First-principles data

Q: What does HSE06 give for a neutral Cu vacancy in Ti3Cu2O (P4132) (24-atom cell)?
A: The near-Fermi-level density of states (DOS, window half-width ≈ 0.4 eV) is 0.668 states/eV per atom.

Q: What does r2SCAN give for a neutral vacancy on the Pd sublattice in Y2IrPdC (#123) (supercell of 40 atoms)?
A: The near-Fermi-level density of states (DOS, window half-width ≈ 0.4 eV) is 0.396 states/eV per atom.

Q: What does r2SCAN give for Au2InBSe4 (#82)?
A: The near-Fermi-level density of states (DOS, window half-width ≈ 0.4 eV) is 0.160 states/eV per atom.

Q: What does LDA give for Cr substituting for Zr in Zr3O (P6322) (1 in 18)?
A: The near-Fermi-level density of states (DOS, window half-width ≈ 0.4 eV) is 0.750 states/eV per atom, the spin polarisation in the vicinity of the Fermi level is 3.31 %, the M_tot per cell is 2.558 Bohr magnetons and the maximum local spin moment is 3.203 Bohr magnetons.

Q: What does PBEsol give for Nb4Si4Bi3Sb (#107)?
A: The near-Fermi-level density of states (DOS, window half-width ≈ 0.4 eV) is 0.287 states/eV per atom and the E_mix (ref. NbSiSb and NbSiBi, both P4/nmm) is 6.190 meV/atom.

Task: estimate the r2SCAN+D3(BJ)-ATM result for a neutral vacancy on the Ti sublattice in TiIrSi (#62) (supercell of 24 atoms) (remark: doubtful: the average over energy may be far from the value at the Fermi level itself, and can even change the other way).
Answer: near-Fermi-level density of states (DOS, window half-width ≈ 0.4 eV) 0.555 states/eV per atom

Task: estimate the AM05 result for Rh3Pt5 (#5).
Answer: near-Fermi-level density of states (DOS, window half-width ≈ 0.4 eV) 1.609 states/eV per atom

Task: estimate the GAM result for a neutral native As interstitial in TiNbCAs (#186) (supercell of 32 atoms).
Answer: near-Fermi-level density of states (DOS, window half-width ≈ 0.4 eV) 0.361 states/eV per atom